CaYAl$_{8}$ intermetallic (Cmmm, no. 65), uniaxial [010] strain of -1.2% by LDA => D(E) averaged from about 0.2 eV below to about 0.2 eV above E$_{F}$ 0.517 states/eV per atom, ΔE vs. the undeformed cell 0.926 meV atom⁻¹, longitudinal stress in uniaxial tension (+) or compression (−) -0.964 GPa
CoNiAl$_{2}$ intermetallic (P4/mmm, no. 123), under 3 GPa pressure by PBE => D(E) averaged from about 0.2 eV below to about 0.2 eV above E$_{F}$ 0.573 states/eV per atom, mean magnitude of the group velocity on the Fermi surface 3.693 10⁵ m/s
niobium titanium molybdenum nitride NbTiMoN$_{3}$ (Amm2, no. 38), -0.8% isotropic strain within the (001) plane by r2SCAN => D(E) averaged from about 0.2 eV below to about 0.2 eV above E$_{F}$ 0.108 states/eV per atom, ΔE vs. the undeformed cell 3.488 meV atom⁻¹, direction-averaged in-plane stress σ$_{ip}$ (positive for tension) -6.474 GPa
V$_{2}$SSe$_{3}$ (P3m1, no. 156), -1% isotropic strain within the (0001) plane by optB86b-vdW => D(E) averaged from about 0.2 eV below to about 0.2 eV above E$_{F}$ 0.502 states/eV per atom, DOS spin polarization near E$_{F}$ -17.64 %, largest local magnetic moment (spin contribution) 0.767 Bohr magnetons
iron selenide FeSe, freestanding sheet by PBEsol+SOC (remark: doubtful) => D(E) averaged from about 0.2 eV below to about 0.2 eV above E$_{F}$ 0.697 states/eV per atom
Sn$_{3}$SiGe$_{4}$ (P$\bar{4}$3m, no. 215), +1.2% isotropic strain within the (001) plane by PBEsol => D(E) averaged from about 0.2 eV below to about 0.2 eV above E$_{F}$ 0.034 states/eV per atom, ΔE vs. the undeformed cell 2.110 meV atom⁻¹, direction-averaged in-plane stress σ$_{ip}$ (positive for tension) 1.102 GPa
PtCu$_{5}$ intermetallic (Cmmm, no. 65), uniaxial [001] strain of +2% by r2SCAN => D(E) averaged from about 0.2 eV below to about 0.2 eV above E$_{F}$ 0.295 states/eV per atom, ΔE vs. the undeformed cell 1.598 meV atom⁻¹, longitudinal stress in uniaxial tension (+) or compression (−) 2.259 GPa
titanium molybdenum nitride TiMoN$_{2}$ (P6$_{3}$/mmc, no. 194), +1% isotropic strain within the (0001) plane by PBEsol => D(E) averaged from about 0.2 eV below to about 0.2 eV above E$_{F}$ 0.606 states/eV per atom, ΔE vs. the undeformed cell 3.863 meV atom⁻¹, direction-averaged in-plane stress σ$_{ip}$ (positive for tension) 6.556 GPa
TaSiGe2 (P-4m2) by LDA => D(E) averaged from about 0.2 eV below to about 0.2 eV above E$_{F}$ 0.748 states/eV per atom, mean magnitude of the group velocity on the Fermi surface 3.468 10⁵ m/s
vanadium iron carbide VFeC (P3m1, no. 156), uniaxial [0001] strain of +1.6% by revPBE => D(E) averaged from about 0.2 eV below to about 0.2 eV above E$_{F}$ 0.918 states/eV per atom, mean magnitude of the group velocity on the Fermi surface 2.238 10⁵ m/s, DOS spin polarization near E$_{F}$ 20.54 %, largest local magnetic moment (spin contribution) 1.370 Bohr magnetons, ΔE vs. the undeformed cell 2.120 meV atom⁻¹, longitudinal stress in uniaxial tension (+) or compression (−) 4.331 GPa
tantalum niobium nitride TaNb$_{2}$N$_{3}$ (P$\bar{3}$m1, no. 164), under 5 GPa pressure by r2SCAN => D(E) averaged from about 0.2 eV below to about 0.2 eV above E$_{F}$ 0.426 states/eV per atom
TiMoGe2Si2 (F222) by MS2 => D(E) averaged from about 0.2 eV below to about 0.2 eV above E$_{F}$ 0.397 states/eV per atom